Computed values

Compound & Case & Theory & Remark & Result \\
\hline
the aqueous reaction S(O)2(OH)(OOH) + GeH(OH)2(GeH3) → H2SO4 + GeH(OH)2(OGeH3) & undissociated molecules at 1 mol/L in pure water, no explicit solvent & DLPNO-CCSD(T)/CBS//B3LYP-D4 plus ωB97M-V/SMD solvation & checked against only a few measurements & Gibbs free energy change for the reaction at 25 °C -401.2 kJ/mol \\
aqueous reaction H2O + H16GeSi9 (SMILES [SiH2]1[SiH]2[SiH2][SiH]3[SiH2][SiH]1[SiH2][GeH]([SiH2]2)[SiH2]3) → H18GeOSi9 (SMILES O[SiH2][SiH]1[SiH2][SiH]2[SiH2][GeH2][SiH2][SiH]([SiH2]1)[SiH2]2) & undissociated species, c = 1 mol/L, pure H2O as implicit solvent only & LC-ωPBE-D3(BJ)/SMD//B3LYP-D4 & checked against only a few measurements & Gibbs free energy change for the reaction at 25 °C -4.4 kJ/mol \\
aqueous reaction with reactants NH$_{2}$OH and SiH(OH)$_{2}$(SiH$_{3}$) and products Si(OH)$_{2}$(ONH$_{2}$)(SiH$_{3}$) and H$_{2}$ & undissociated species, c = 1 mol/L, pure H2O as implicit solvent only & DLPNO-CCSD(T)/CBS//B3LYP-D4 plus ωB97M-V/SMD solvation & checked against only a few measurements & Gibbs free energy change for the reaction at 25 °C -79.4 kJ/mol \\
reaction between H2O and Al(OH)2(NHAlCl2(H2O))(H2O) in water yielding Al(OH)2(NH2)(H2O) and AlCl2(OH)(H2O) & in pure water, 1 M undissociated molecules, continuum solvation only & ωB97M-V/SMD//B3LYP-D4 & checked against only a few measurements & Gibbs free energy change for the reaction at 25 °C -27.9 kJ/mol; reaction electronic energy -2.8 kJ/mol \\
aqueous reaction with reactants HBr and Zn(OH)(SH)(H$_{2}$O)$_{2}$ and products H$_{2}$S and ZnBr(OH)(H$_{2}$O)$_{2}$ & undissociated species, c = 1 mol/L, pure H2O as implicit solvent only & ωB97M-V/C-PCM//B3LYP-D4 & checked against only a few measurements & Gibbs free energy change for the reaction at 25 °C -70.4 kJ/mol \\
aqueous reaction with reactants S(O)$_{2}$(OH)(OOH) and GeH$_{4}$ and products H$_{2}$SO$_{4}$ and GeH$_{3}$(OH) & undissociated species, c = 1 mol/L, pure H2O as implicit solvent only & ωB97M-V/C-PCM//B3LYP-D4 & checked against only a few measurements & Gibbs free energy change for the reaction at 25 °C -369.5 kJ/mol \\
aqueous reaction with reactants SiF$_{3}$(SiH$_{3}$) and S(O)$_{2}$(OH)(OOH) and products SiF$_{3}$(OSiH$_{3}$) and H$_{2}$SO$_{4}$ & undissociated species, c = 1 mol/L, pure H2O as implicit solvent only & ωB97M-V/SMD//B3LYP-D4 & checked against only a few measurements & Gibbs free energy change for the reaction at 25 °C -556.0 kJ/mol; reaction electronic energy -563.4 kJ/mol \\
aqueous reaction with reactants HF and Si(OH)(GeH$_{3}$)$_{3}$ and products SiF(GeH$_{3}$)$_{3}$ and H$_{2}$O & undissociated species, c = 1 mol/L, pure H2O as implicit solvent only & ωB97M-V/SMD//B3LYP-D4 & checked against only a few measurements; the continuum hydrates HF too weakly & Gibbs free energy change for the reaction at 25 °C -31.9 kJ/mol; reaction electronic energy -41.0 kJ/mol \\
aqueous reaction H3PO4 + Al(OH)2(NHAlCl2(H2O))(H2O) → P(O)(OH)2(OAlCl2(H2O)) + Al(OH)2(NH2)(H2O) & undissociated species, c = 1 mol/L, pure H2O as implicit solvent only & ωB97M-V/C-PCM//B3LYP-D4 & checked against only a few measurements & Gibbs free energy change for the reaction at 25 °C -55.8 kJ/mol \\
the aqueous reaction H3PO4 + AlCl2(SbH2)(H2O) → P(O)(OH)2(OAlCl2(H2O)) + SbH3 & undissociated molecules at 1 mol/L in pure water, no explicit solvent & PBE0-D3(BJ)/SMD//B3LYP-D4 & checked against only a few measurements & Gibbs free energy change for the reaction at 25 °C -102.3 kJ/mol \\
the aqueous reaction H2O + Sn(OH)3(OSnF3) → SnF3(OH) + Sn(OH)4 & undissociated molecules at 1 mol/L in pure water, no explicit solvent & r²SCAN-D4/SMD//B3LYP-D4 & checked against only a few measurements & Gibbs free energy change for the reaction at 25 °C -9.8 kJ/mol \\